Computed values

According to r2SCAN+SOC, HfPdPtAu (No. 22) (remark: doubtful: it includes the strain energy of another functional's geometry) has an enthalpy of mixing ΔH_mix from the I4/mmm end members HfPd₂Au and HfPt₂Au of -11.62 meV atom⁻¹.